Computed values

Q: What does r2SCAN+rVV10//rev-vdW-DF2 give for the surface step CCHCH2CCCH2CH2CO* + O* → CCHCHCCCH2CH2CO* + OH* on the (0001) face of ruthenium (remark: not checked against measurements)?
A: The energy change of the surface reaction, each species adsorbed on its own is 0.50 eV.

Task: estimate the RPBE//rev-vdW-DF2 result for the reaction N2H4* → NH2NH* + H* on Ir(111) precovered with 1.9 (MeCp) per nm² (1.61 nm² cell) (remark: not checked against measurements).
Answer: energy change of the surface reaction, each species adsorbed on its own 0.07 eV

Q: What does r2SCAN+rVV10//rev-vdW-DF2 give for the surface reaction Rh(acac)2(ads) + O(ads) → Rh(CH3C(O)CHC(CH2)O)(acac)(ads) + OH(ads) on Rh(211) (acac: acetylacetonate) (remark: this method puts whole depositions too far uphill; the slab's lower magnetic state isn't used)?
A: The energy change of the surface reaction, each species adsorbed on its own is -0.65 eV.

Task: estimate the r2SCAN+rVV10 result for the reaction Ru(C5H5)* + H2 → RuH* + CpH on amorphous SiO2 with 4.1 OH per nm², carrying the product of O-H* + RuCp2 → O-Ru(C5H5)* + CpH (1.45 nm² cell) (remark: not checked against measurements; one patch of a glass that a learned potential made; the precursor's own reaction is doubtful; the slab has a lower form).
Answer: reaction energy with the products still adsorbed, referenced to the separated reactants 0.01 eV, overall energy change of reaction from isolated reactants to isolated products 4.00 eV, reaction energy from the separated reactants to the separated products, with the surface annealed 2.60 eV and product desorption energy 4.00 eV